First-principles data

| Crystal | Case | Theory | Remark | Highest occupied level relative to that of the wurtzite phase, aligned at the anions [eV] | CBM offset from the wurtzite phase with alignment at the anions [eV] |
|---|---|---|---|---|---|
| Zn-doped Al0.75Sc0.25N in the planar-constrained layered hexagonal phase (12.5% cation substitution, compensating vacancies at 4.17% of N sites) | zero stress, one Al30Sc12Zn6N46 special quasirandom structure (SQS) | HSE06 on r²SCAN+rVV10 geometries | not checked against measurements | 0.78 | -0.50 |
| cubic zinc-blende AlN with 25% of the cations substituted by La | zero stress, one Al36La12N48 special quasirandom structure (SQS) | HSE06 on r²SCAN+rVV10 geometries | not checked against measurements | -0.26 | 0.08 |
| cubic zinc-blende AlN with 4.17% of the cations substituted by Sc | zero stress, one Al46Sc2N48 special quasirandom structure (SQS) | HSE06 on r²SCAN+rVV10 geometries | not checked against measurements | -0.22 | -1.24 |
| rock salt GaN with Ca on 25% of the cation sites and Ta on 12.5% of the cation sites | stress-free, one quasi-random Ga30Ca12Ta6N48 cell | HSE06 on r²SCAN+rVV10 geometries | not checked against measurements | -0.11 | 0.08 |
| B1-phase ZnO with Mg occupying 41.7% of cation sites | zero stress, one Zn28Mg20O48 special quasirandom structure (SQS) | HSE06 on r²SCAN+rVV10 geometries | not checked against measurements | 0.46 | 0.70 |
| zinc blende Al0.75Sc0.25N with La on 16.7% of the cation sites | stress-free, one quasi-random Al28Sc12La8N48 cell | HSE06 on r²SCAN+rVV10 geometries | not checked against measurements | -0.15 | -0.14 |
| B1-phase AlN with Sc occupying 8.33% of cation sites | zero stress, one Al44Sc4N48 special quasirandom structure (SQS) | HSE06 on r²SCAN+rVV10 geometries | not checked against measurements | 0.99 | -0.46 |
| rock salt AlN with Gd on 8.33% of the cation sites | stress-free, one quasi-random Al44Gd4N48 cell | HSE06 on r²SCAN+rVV10 geometries | not checked against measurements; 4f levels left out | 0.67 | -0.32 |
| B1-phase AlN with La occupying 4.17% of cation sites | zero stress, one Al46La2N48 special quasirandom structure (SQS) | HSE06 on r²SCAN+rVV10 geometries | not checked against measurements | 0.46 | 0.87 |
| Ge-doped zinc-blende AlN (12.5% of cation sites) with 4.17% compensating cation vacancies | zero stress, one Al40Ge6N48 special quasirandom structure (SQS) | HSE06 on r²SCAN+rVV10 geometries | not checked against measurements | -0.09 | -0.67 |
| planar-constrained hexagonal h-AlN with 50% of the cations replaced by Ga | zero stress, one Al24Ga24N48 special quasirandom structure (SQS) | HSE06 on r²SCAN+rVV10 geometries | not checked against measurements | 0.89 | 0.14 |
| Sr/Sn co-doped zinc-blende GaN (8.33% Sr and 8.33% Sn, as fractions of cation sites) | zero stress, one Ga40Sr4Sn4N48 special quasirandom structure (SQS) | HSE06 on r²SCAN+rVV10 geometries | not checked against measurements | 0.08 | -0.12 |
| Zn-doped zincblende Al0.75Sc0.25N (6.25% cation substitution) with charge-compensating vacancies on 2.08% of the N sites | zero stress, one Al33Sc12Zn3N47 special quasirandom structure (SQS) | HSE06 on r²SCAN+rVV10 geometries | not checked against measurements | 0.00 | -1.21 |
| B1-phase AlN with Cr occupying 41.7% of cation sites | zero stress, one Al28Cr20N48 special quasirandom structure (SQS) | HSE06 on r²SCAN+rVV10 geometries | not checked against measurements; an electronic state is unsure | -1.37 | 0.09 |
| layered hexagonal (held flat) Al0.75Sc0.25N with Ga on 16.7% of the cation sites | stress-free, one quasi-random Al28Sc12Ga8N48 cell | HSE06 on r²SCAN+rVV10 geometries | not checked against measurements | 1.22 | -0.39 |
| layered hexagonal (held flat) Al0.67Sc0.33N with Be on 6.25% of the cation sites and compensating vacancies on 2.08% of the N sites | stress-free, one quasi-random Al29Sc16Be3N47 cell | HSE06 on r²SCAN+rVV10 geometries | not checked against measurements | 1.14 | -0.34 |